ωB97M-V//ωB97X-D3(BJ) run on gas-phase silylation Ru(EtCp)2 + SiH4 → Ru(EtCp)(SiH3) + EtCpH, EtCpH: 1-ethylcyclopentadiene (remark: not checked against measurements) finished: 298 K enthalpy of the transition structure for elementary step 2 of 2 on the singlet PES relative to infinitely separated reactants = 151.2 kJ mol⁻¹
PW6B95-D3(BJ)//ωB97X-D3(BJ) run on gas-phase ligand exchange Rh(C2H4)2Cp + Al(CH3)3 → Rh(C2H4)2(CH3) + Al(CH3)2Cp (remark: not checked against measurements) finished: 298 K enthalpy of the transition structure for elementary step 1 of 2 on the singlet PES relative to infinitely separated reactants = 62.1 kJ mol⁻¹
ωB97M-V//ωB97X-D3(BJ) run on the gas-phase ligand exchange Ni(CH2CHCH2)Cp + AlH(CH3)2 → NiHCp + Al(CH2CHCH2)(CH3)2 (remark: not checked against measurements; spin-contaminated) finished: 298 K enthalpy of the transition structure for elementary step 1 of 2 on the singlet PES relative to infinitely separated reactants = 5.7 kJ mol⁻¹
r2SCAN-D4//ωB97X-D3(BJ) run on homogeneous gas-phase protolytic reaction between MoO2Br2 and N2H4 producing MoO2(NH2NH)Br and HBr (remark: the same calculation in ωB97M-V missed its lab check on activation energies) finished: 298 K enthalpy of the transition structure for elementary step 1 of 2 on the singlet PES relative to infinitely separated reactants = -4.8 kJ mol⁻¹
PW6B95-D3(BJ)//ωB97X-D3(BJ) run on gas-phase reaction Al(CH3CH(CH3)O)(CH3)2 + HOSiH2OSiH2OH → Al(OSiH2OSiH2OH)(CH3CH(CH3)O)(CH3) + CH4, path: direct proton transfer from the second OH; second reactant: a molecular model of a pair of neighbouring silanols; surface modeled: silica (remark: not checked against measurements) finished: 298 K enthalpy of the transition structure for elementary step 1 of 2 on the singlet PES relative to infinitely separated reactants = -52.1 kJ mol⁻¹
PW6B95-D3(BJ)//ωB97X-D3(BJ) run on homogeneous gas-phase protolytic reaction between TaCl5 and N2H4 producing Ta(NH2NH)Cl4 and HCl (remark: the same calculation in ωB97M-V missed its lab check on activation energies) finished: 298 K enthalpy of the transition structure for elementary step 1 of 2 on the singlet PES relative to infinitely separated reactants = -7.7 kJ mol⁻¹
CCSD(T)//ωB97X-D3(BJ) run on the gas-phase oxidative addition Ru(CH2CHCHCH2)(CO)2 + SiH4 → RuH(CH2CHCHCH2)(SiH3)(CO)2 (remark: the same calculation in ωB97M-V missed its lab check on activation energies; a far lower saddle may exist; its basis overbinds saddles with such heavy atoms, so the barrier is probably too low) finished: 298 K enthalpy of the transition structure for elementary step 2 of 2 on the singlet PES relative to infinitely separated reactants = -85.2 kJ mol⁻¹
ωB97M-V//ωB97X-D3(BJ) run on the gas-phase reaction HfCp2Cl2 + HOSiH2OSiH2OH → Hf(OSiH2OSiH2OH)CpCl2 + CpH, path: direct proton transfer from the second OH; second reactant: a molecular model of a pair of neighbouring silanols; surface modeled: silica (remark: not checked against measurements; part of the path wasn't followed, so the barrier may be higher; a far lower saddle may exist) finished: 298 K enthalpy of the transition structure for elementary step 1 of 2 on the singlet PES relative to infinitely separated reactants = 35.6 kJ mol⁻¹